Computed values

BEEF-vdW predicts that Li2BeSiTe4 (space group Fmm2, #42) (remark: doubtful: it includes the strain energy of another functional's geometry) has a ΔE vs. I-4 order of 48.09 meV atom⁻¹. PBE0 predicts that Na2AgBiS4 (space group P4/n, #85) (P-4 order with 33% unlike pairs) (remark: doubtful: it includes the strain energy of another functional's geometry) has a ΔE vs. I-4 order of 79.91 meV atom⁻¹. PBEsol gives ordered AgCl0.5I0.25Br0.25 (space group Aem2, #39) a ΔE vs. I-4 order of 0.942 meV atom⁻¹. PBEsol+D3 gives ZnGa2Po4 (space group Ama2, #40) (remark: doubtful: it includes the strain energy of another functional's geometry) a ΔE vs. I-4 order of 16.22 meV atom⁻¹.